{"compound": "Mo2Nb", "system": "film, in (10-10) orientation,, about 12 Å thick ({211} on the underlying cubic axes)", "method": "PBEsol", "density of states within about 0.2 eV of the Fermi level [states/eV per atom]": 0.727}
{"compound": "orthorhombic Sn2Au", "space_group": "Pbca, no. 61", "system": "(100) surface plane, 3.5 Å film", "method": "LDA", "density of states within about 0.2 eV of the Fermi level [states/eV per atom]": 0.470}